* zinc-blende BN, antisite N on the B sublattice, charge +1, spin 1/2, about C3v symmetry, nucleus: B with 4 N at 1.54 to 1.57 Å, 4.22 Å from the atom with the most spin, mean of 3 alike: r²SCAN on HSE06 geometries nuclear quadrupole coupling constant of ¹¹B 0.59 MHz, Voronoi atomic spin population ρ 0.006 electrons